| Formula | System | Method | Remark | ΔVL on adsorption with respect to the adsorbate-free substrate [eV] |
|---|---|---|---|---|
| (111) face of silicon whose topmost atoms each carry a single hydrogen atom | reacted C2H4 (turned into C2H5 (with H from the slab, on Si)), coverage 0.87 per nm² | r²SCAN on r²SCAN+rVV10 geometries | other products may be lower | -0.20 |
| OH-terminated amorphous SiO₂ (4.1 OH nm⁻²) | intact adsorbed acetone, coverage 0.69 per nm² | r²SCAN on r²SCAN+rVV10 geometries | one small patch, and a learned potential made the glass; the surface is metastable, as it has a lower form; at best metastable, as a reacted form is lower | 0.07 |
| hydroxylated (1̄11) face of monoclinic-phase HfO₂ bearing 2.3 terminal and 2.3 bridging OH groups per square nanometer | adsorbed product of the step O-H* + Hf(OiPr)4 → O-Hf(OiPr)3* + iPrOH, coverage 0.76 per nm² | r²SCAN on r²SCAN+rVV10 geometries | the product may have lower forms | -0.80 |